Calculated properties

- (0 1 0) monoclinic SrW2O6 surface (C2/m), thickness t = 13.2 Å: DFT-LDA (remark: doubtful: it includes the strain energy of another functional's geometry) surface energy 1.3 J/m2
- (0 0 1) monoclinic AgNiO2 surface (C2/c), thickness t = 9.9 Å: DFT-LDA (remark: doubtful: it includes the strain energy of another functional's geometry) surface energy 1.0 J/m2
- Ag4Zn5Al (P4/mmm), (110) surface, 5.9 Å film: DFT (r2SCAN) surface energy 1.1 J/m2
- CaIr2Sn2 (P4/nmm), (110) surface, 8.7 Å film: DFT-LDA (remark: doubtful: it includes the strain energy of another functional's geometry) surface energy 1.2 J/m2
- (0 0 1) orthorhombic VOF surface (Pnma), thickness t = 10.3 Å: DFT (r2SCAN) surface energy 2.1 J/m2
- (1 0 0) tetragonal BaSe2S surface (P-421m), thickness t = 3.5 Å: SevenNet-l3i5 (machine-learned potential) surface energy 0.3 J/m2
- LaCo4B4 (P42/n), (001) surface, 3.8 Å film: MACE-MPA-0 (machine-learned potential) (remark: doubtful) surface energy 2.2 J/m2
- (11-20) hexagonal Rb2NaAs surface (P63/mmc), thickness t = 10.8 Å: DFT (r2SCAN) surface energy 0.3 J/m2
- RbSrCl3 (Pnma), (001) surface, 11.4 Å film: DFT (r2SCAN) surface energy 0.3 J/m2
- ScNiAlN (P4/nmm), (100) surface, 8.3 Å film: hybrid DFT (HSE06) (remark: doubtful: it includes the strain energy of another functional's geometry) surface energy 1.6 J/m2
- (1 1 1) cubic SmTl3 surface (Pm-3m), thickness t = 5.5 Å: SevenNet-l3i5 (machine-learned potential) surface energy 0.4 J/m2
- Y5RhPd4 (P4/mmm), (101) surface, 10.1 Å film: PET-OMAD-S (machine-learned potential) surface energy 1.4 J/m2
- (1 0 0) monoclinic Fe2Ir surface (C2/m), thickness t = 8.3 Å: DFT (PBEsol) surface energy 3.0 J/m2
- (1 1 0) orthorhombic Ba3O surface (Cmme), thickness t = 6.0 Å: DFT (PBEsol) surface energy 0.4 J/m2
- (0 0 1) monoclinic Zn2ZrF8 surface (C2/m), thickness t = 12.8 Å: hybrid DFT (HSE06) surface energy 0.1 J/m2
- (1 0 1) tetragonal Ti5WCo4 surface (P4/mmm), thickness t = 11.8 Å: HISS (remark: doubtful: it includes the strain energy of another functional's geometry) surface energy 2.9 J/m2
- (0 1 0) orthorhombic Ca3Zn4 surface (Immm), thickness t = 6.6 Å: r2SCAN+rVV10 surface energy 1.0 J/m2
- (1 0 0) monoclinic Zn6S5Te surface (C2), thickness t = 11.6 Å: r2SCAN+D3(BJ)-ATM surface energy 0.6 J/m2
- (1 0 1) tetragonal PdCo2Ge2 surface (P4/mbm), thickness t = 8.8 Å: PET-OMat-S (machine-learned potential) surface energy 1.4 J/m2
- (11-20) trigonal SrAu2Ga2Sn surface (P-3m1), thickness t = 6.8 Å: hybrid DFT (HSE06) (remark: doubtful: it includes the strain energy of another functional's geometry) surface energy 0.6 J/m2
- (0 1 0) orthorhombic InGa2P2Sb surface (Imm2), thickness t = 4.1 Å: DFT (PBEsol) surface energy 0.5 J/m2
- (1 0 0) tetragonal perovskite SrNbO3 surface (I4/mcm), thickness t = 11.3 Å: DFT (r2SCAN) surface energy 1.4 J/m2
- AgAl (Fd-3m), (001) surface, 10.0 Å film: DFT (PBEsol) surface energy 1.2 J/m2
- (1 0 1) tetragonal Rh2AgSn2 surface (P4/mbm), thickness t = 11.4 Å: hybrid DFT (HSE06) (remark: doubtful: it includes the strain energy of another functional's geometry) surface energy 1.3 J/m2